Calculated properties

PET-OMat-S (machine-learned potential) run on Pt₇Sb (space group Fm3̄m) finished: bulk modulus B0 = 203 GPa
GGA-PBE run on LuScSe₈Ta₂ (space group Cm), -3% isotropic strain within the (010) plane finished: computed bandgap = 0.37 eV
r²SCAN run on cadmium tetraphosphide (space group P2₁/c) finished: bulk modulus B0 = 64 GPa
GGA-PBEsol run on C₂VZr (space group R3̄m) finished: heat of formation = -0.63 eV atom⁻¹
GGA-PBEsol run on CoNiSi₄Zr₂ (space group Pm), -0.75% isotropic strain within the (001) plane finished: cell length a = 5.148 angstrom, unit-cell parameter b = 3.664 angstrom, lattice parameter c = 6.145 angstrom, ρ = 5.912 g/cm3, mean nearest-neighbor separation = 2.384 angstrom, shortest Ni nearest-neighbour distance = 2.277 angstrom
rigid-ion Morse (force field) run on MgZn3O4 (space group I-42m), +3% biaxial strain in the (100) plane, other dimensions held finished: lowest zone-center optical phonon frequency (negative if imaginary) = 167.7 1/cm
MS2 run on S₂Se₂VW (space group P3m1) finished: mean density of states in a window of roughly ±0.2 eV centred on EF = 0.128 states/eV per atom, near-EF spin polarization = -48.27 %, largest atomic spin magnetic moment = 0.907 μB
PET-OMat-S (machine-learned potential) run on Ru₄TaTi₂W (space group P4/mmm) finished: G_VRH = 41.69 GPa, VRH Young's modulus = 118.0 GPa, C11 = 323.3 GPa, C12 = 152.6 GPa, C13 = 211.3 GPa, C33 = 301.1 GPa
PET-MAD-S 1.6 (machine-learned potential) run on CdCu₂S₄Ti (space group I4̄2m), -1.5% isotropic strain within the (110) plane finished: lowest zone-center optical phonon frequency (negative if imaginary) = 56.18 1/cm
PBE+U run on AgCu2FeF7 (space group C2/c) finished: cell length a = 12.72 angstrom, unit-cell parameter b = 7.790 angstrom, lattice parameter c = 6.949 angstrom, angle β between the conventional lattice vectors a and c = 121.3 deg
AM05 run on ordered TlSn₀.₅Ge₀.₅Cl₃ (space group Pm) (remark: doubtful) finished: harmonic average of the effective mass of holes over crystal directions = 0.913 m_0
GFN1-xTB (tight binding) run on CGe₂Si (space group P6̄m2) (remark: doubtful: it relaxed to a cell whose proportions differ from the given one's by over 8%) finished: volume = 26.4 Å^3/atom
PBE+U run on Fe₃Mn₄O₁₂Pb (space group R3̄) finished: volume = 10.8 Å^3/atom
GGA-PBEsol run on orthorhombic silver aluminium oxide, +2.4% isotropic strain within the (010) plane finished: maximum first-shell Ag–neighbour separation r_max = 2.515 angstrom, ε⊥ (normal to the (010) plane) = -2.672 %
LDA run on Cd2SnGeAs4 (space group Fmm2) finished: volume = 25.8 Å^3/atom
rev-vdW-DF2 run on Ge2As2Te5 (space group P-3m1), -0.8% biaxial strain in the (0001) plane (remark: doubtful: the gap is so narrow that the bands may be inverted) finished: electron effective mass m* = 0.06 m_0
HSEsol run on AlCr₂O₆V (space group R3), +1% isotropic strain within the (0001) plane (remark: not the ground state) finished: largest atomic spin magnetic moment = 2.513 μB
SevenNet-l3i5 (machine-learned potential) run on BaAl4Si3 (space group P4/mmm) finished: C44 = 9.39 GPa, Hill-averaged Poisson ratio = 0.400, longitudinal wave speed cL in a polycrystal = 3.845 km/s, polycrystalline shear wave velocity = 1.573 km/s, ΘD (elastic) = 190.3 K
GGA-PBEsol run on BaCdFP (space group P4/nmm) finished: volume = 21.7 Å^3/atom
GGA-PBEsol run on ordered Ta₀.₄Nb₀.₆N (space group P6̄m2), -1.2% isotropic strain within the (0001) plane finished: ε⊥ (normal to the (0001) plane) = 0.470 %
r²SCAN run on AsLi₂PS₆ (space group Cm), +1% isotropic strain within the (100) plane finished: cell length a = 11.37 angstrom, unit-cell parameter b = 7.109 angstrom, lattice parameter c = 6.686 angstrom, ρ = 2.369 g/cm3, mean nearest-neighbor separation = 2.162 angstrom, shortest As nearest-neighbour distance = 2.102 angstrom
GGA-PBEsol run on Si₂TiW (space group Imm2), -1% uniaxial deformation along [001] finished: cell length a = 3.091 angstrom, unit-cell parameter b = 7.868 angstrom, lattice parameter c = 4.721 angstrom, ρ = 8.326 g/cm3, mean nearest-neighbor separation = 2.568 angstrom, shortest W nearest-neighbour distance = 2.565 angstrom
HSE06@PBE run on K₆Te₄Zn (space group P6₃mc), same cell size and shape as K₆CdTe₄ finished: computed lowest direct band-gap energy E_dir = 2.209 eV
GGA-PBEsol run on Cs2AgBiSb2 (space group P-4m2) finished: mean density of states in a window of roughly ±0.2 eV centred on EF = 0.197 states/eV per atom